First-principles data

[MACE-MPA-0 (machine-learned potential)] VCsTeSe₂ [P1̄]: mean atomic volume = 36 Å³ per atom
[PBEsol+D3(BJ)] Na2AgCl3 [Immm], -1% biaxial strain in the (001) plane: mean atomic volume = 20 Å³ per atom
[r²SCAN+D3(BJ)-ATM] InRhV [P4/nmm]: mean atomic volume = 16 Å³ per atom
[DFT-LDA] Al₄IrYSi₂ [P4/mmm]: mean atomic volume = 17 Å³ per atom